First-principles data

Sc4ZrTi2O12 (space group R-3)
functional: LDA
orientationally averaged effective hole mass (harmonic average): 1.202 m0